First-principles data

Crystal; Case; Method; Remark; Quadrupole coupling C_Q of ¹⁷O [MHz]
amorphous InGaZnO4 of low density (5.53 g/cm³); "O atom (bonded to 2 Ga and 1 Zn; 3.05 Å from the defect) at interstitial H (charge -1; as a hydroxyl; nearest metals Zn at 2.5 Å, Zn at 2.5 Å, In at 2.6 Å, Ga at 2.7 Å and Ga at 2.9 Å)"; HSE06 on r²SCAN geometries; "such values missed their lab check; a learned potential made the glass; metals trap two of the electrons, and in HSE06 such forms are almost never as stable as charge +1"; 6.05